Calculations on Th2SrTe5 in P21/c with r2SCAN+rVV10 yield a computed E_gap of 1.16 eV.

Calculations on VTaB4 in P6/mmm with r²SCAN yield a magnetic moment of 0.00 μB per atom.

Calculations on Be2CdSe3 in Cmc21 (temperature: 300) with r2SCAN+rVV10 yield a r2SCAN Boltzmann-transport lattice thermal conductivity κ_l along the best-conducting direction at room temperature of 12.10 W/mK, a direction-averaged phonon thermal conductivity of the isotopically pure crystal at room temperature from the Boltzmann transport equation with r2SCAN of 11.55 W/mK, a 4-phonon to total scattering rate ratio for heat-carrying modes (phonon BTE, r2SCAN, 300 K) of 8.9 %, a Λ_50 at room temperature (phonon BTE, r2SCAN) of 360.5 nm, an a-axis lattice thermal conductivity at room temperature (r2SCAN, phonon BTE) of 9.98 W/mK and a r2SCAN lattice thermal conductivity κ_L in the b direction at room temperature from the phonon Boltzmann equation of 11.21 W/mK.

With r²SCAN, we obtain for a (011)-oriented surface of ordered Hf0.125Zr0.875 in Immm a surface energy per unit area of 1.98 J/m2.